Calculated properties

When the (010) surface of In3Ga2PAs4 (space group Cm) (6.2 Å film) is calculated with LDA, the electron affinity (EA) is 4.74 eV.

We ran HSE06+D3(BJ) on a sheet of W2S3Te (space group Cm) (1 layer) (remark: doubtful) and found that its electron affinity (EA) is 4.15 eV.

We ran HSE06 on the In₃Ga₂As₂Sb₃(100) surface (space group I4̄m2, #119) (6.6 Å film) and found that its electron affinity (EA) is 4.43 eV.

When the NaIBr₂(112̄0) surface (space group P6₃/mmc, #194) (6.9 Å film) is calculated with PBEsol, the electron affinity (EA) is 4.33 eV.

We ran HSE03 on the (110) surface of CrGeO4 (space group I41md) (8.8 Å film) (remark: doubtful) and found that its electron affinity (EA) is 8.02 eV.

We ran PBEsol on the (10-10) surface of Rb2LiCrBr6 (space group P-3m1) (6.3 Å film) and found that its electron affinity (EA) is 3.71 eV.

We ran PBEsol on the magnesium hexafluorostannate(112̄0) surface (space group R3̄, #148) (13.3 Å film) and found that its electron affinity (EA) is 4.84 eV.

We ran r2SCAN+D3(BJ)-ATM on v_Zr[0] in a sheet of HfZrS₄ (24-atom cell) and found that its electron affinity (EA) is 5.16 eV.

We ran LDA on a 2D form of AsSeCl (space group C2/m, #12) (1 layer) and found that its electron affinity (EA) is 5.02 eV.

When the CsY₂TlSe₄(112̄0) surface (space group P6̄m2, #187) (10.3 Å film) is calculated with PBEsol, the electron affinity (EA) is 2.54 eV.

When Pb_P in a sheet of LiAlP₂S₆ (1 in 8) is calculated with PBEsol, the electron affinity (EA) is 6.07 eV.

We ran r2SCAN+D3(BJ) on a 2D form of Ta₂Cr₂O₁₁ (space group R3̄m, #166) (2 layers) and found that its electron affinity (EA) is 6.50 eV.

When the wolframite indium niobate(010) surface (17.4 Å film) is calculated with HSE06, the electron affinity (EA) is 3.12 eV.

We ran rMS-RPBEl on Nb substituting for Pt (site 1 of 2) in a sheet of HfTiPt2Se8 (1 in 4) and found that its electron affinity (EA) is 4.63 eV.

When the (110) surface of Rb2CdZn2O4 (space group C2/m) (13.1 Å film) is calculated with N12-SX, the electron affinity (EA) is 1.60 eV.

We ran r2SCAN+D3(BJ)-ATM on the Sr₂CuP₂O₈(001) surface (space group C2/m, #12) (12.6 Å film) (remark: not the ground state) and found that its electron affinity (EA) is 4.52 eV.